{"compound": "ordered ZrSSe0.5Te0.5", "space_group": "#156", "system": "(0001) biaxial strain, ε = +1.5%", "method": "r2SCAN+D3(BJ)", "unit-cell edge length a [angstrom]": 3.821, "c lattice constant [angstrom]": 12.29, "crystallographic density D_x [g/cm³]": 4.840, "⟨d_NN⟩ [angstrom]": 2.671, "minimum first-shell coordination distance d_min of Zr [angstrom]": 2.597, "distance from zirconium to the furthest atom in its first coordination sphere [angstrom]": 2.902}
{"compound": "Se3 Sn1 Sr2", "space_group": "#164", "method": "GGA-PBEsol", "unit-cell edge length a [angstrom]": 4.339, "c lattice constant [angstrom]": 10.66, "crystallographic density D_x [g/cm³]": 5.073, "⟨d_NN⟩ [angstrom]": 3.062}
{"compound": "Ni2 Te1 Y2", "space_group": "#187", "method": "GGA-PBEsol", "unit-cell edge length a [angstrom]": 3.983, "c lattice constant [angstrom]": 7.810, "crystallographic density D_x [g/cm³]": 6.542, "⟨d_NN⟩ [angstrom]": 2.710}
{"compound": "F", "space_group": "I4/m", "system": "at 0.5 GPa", "method": "r2SCAN+D3(BJ)", "remark": "doubtful", "unit-cell edge length a [angstrom]": 8.904, "c lattice constant [angstrom]": 2.967, "⟨d_NN⟩ [angstrom]": 1.400, "minimum first-shell coordination distance d_min of F [angstrom]": 1.400, "distance from fluorine to the furthest atom in its first coordination sphere [angstrom]": 1.400, "volume change [%]": -6.964}